First-principles data

According to DFT (LDA), Sn₂Ge₂SSe₃ (#6) has a volume of 23 Å³/atom.